Simulation summary

AgCu2GaTe4 (Amm2, No. 38) by HSE06 -> atomic volume 28 Å3/atom